Simulation summary

bare NiSi(010), in the setting Pnma, whose b is the shortest axis versus amorphous SiO2 with 4.1 OH per nm², initial uptake of MoCl5 after the inhibitor aniline (100 Pa; a full layer wherever it stays), precursor at 10 Pa by transition-state theory on rev-vdW-DF2//r²SCAN+rVV10 (no better than guessing on published processes) (remark: this method missed its lab check on sticking probabilities; first steps on ideal surfaces, not a film's selectivity; one patch of a glass that a learned potential made; the limits are for a further step that takes 1 s or no time; the slab has a lower form; this approach missed its lab check on selectivity; uptake on NiSi(010) is rough; uptake on SiO2 may be too low) -> lower bound on log₁₀(r_NiSi(010)/r_SiO₂) at 400 °C 0.3, lower bound on log₁₀(r_NiSi(010)/r_SiO₂) at 550 °C -2.2, upper bound on log10(r_NiSi(010)/r_SiO₂) at 400 °C 2.5, upper bound on log10(r_NiSi(010)/r_SiO₂) at 550 °C 2.8